Formula & Case & Method & Remark & Highest zone-center phonon [cm-1] \\
\hline
MoTe2 & sheet & DFT (PBEsol) & without LO-TO splitting & 296 \\